First-principles data

When NbSn$_3$S$_8$ [P-3m1, No. 164] (pressurized to 2 GPa) is calculated with r2SCAN+D3(BJ) (remark: without LO-TO splitting), the top zone-centre optical mode is 350 cm-1.
When RuCoNiAl3 [P4mm] (+2% biaxial strain in the (001) plane) is calculated with r2SCAN+rVV10, the density of states N(E) averaged over approximately E$_F$ ± 0.2 eV is 0.365 states/eV per atom, the E$_{strained}$ − E$_{unstrained}$ is 10.49 meV per atom and the average in-plane stress (σ$_{xx}$ + σ$_{yy}$)/2 (tensile > 0) is 6.828 GPa.
When CsZnTlF$_4$ [I4mm, No. 107] (uniaxial ε_[001] = +3%, ε$_⊥$ = 0) is calculated with HISS+SOC, the calculated lowest direct band-gap energy E$_{dir}$ is 5.780 eV.
When CsRbLi$_2$BrCl$_3$ [Cm, No. 8] is calculated with PET-OMat-S (machine-learned potential), the E$_{form}$ is -1.97 eV atom⁻¹.
When ordered InAs$_{0.8}$Sb$_{0.2}$ [Imm2, No. 44] is calculated with DFT-PBEsol, the bulk elastic modulus is 52 GPa.
We ran DFT-r2SCAN on YAlF$_6$ [Fm-3m, No. 225] and found that its average volume per atom is 15.7 Å³/atom.
As measured, VO2 (phase not stated) at ambient pressure has an optical gap of 0.6 eV (semiconducting low-temperature phase, approximate, gradual absorption edge, optical absorption). We ran DFT-r2SCAN on rutile VO2 [P42/mnm] (at 10 GPa) and found that its calculated bandgap is 0.00 eV.
We ran GW (G₀W₀@r2SCAN) on CdPb$_2$S$_3$ [Immm, No. 71] (under biaxial strain of +1.6% in the (001) plane, other dimensions fixed) and found that its calculated bandgap is 1.35 eV.
When aluminum orthoniobate [P2/c, No. 13] ((100) in-plane biaxial strain of -2%) is calculated with DFT-r2SCAN, the calculated lowest direct band-gap energy E$_{dir}$ is 3.837 eV.
When IrCuPt$_4$ [I422, No. 97] (keeping the IrCuAl$_4$ lattice) is calculated with MS-PBEl, the density of states N(E) averaged over approximately E$_F$ ± 0.2 eV is 1.145 states/eV per atom.
Experiment gives Ag2S (monoclinic, P21/c) a band gap of 1.0 eV. We ran DFT-HSE06 on Ag2S [Cmcm] (remark: doubtful: it relaxed to a cell whose proportions differ from the given one's by over 8%) and found that its calculated lowest direct band-gap energy E$_{dir}$ is 1.914 eV.
When WIr2Rh [Cmcm] is calculated with DFT-PBEsol, the longitudinal wave speed c$_L$ in a polycrystal is 5.633 km s⁻¹, the speed of sound (shear waves, polycrystal) is 3.143 km s⁻¹ and the Debye temperature from elastic constants is 430.8 K.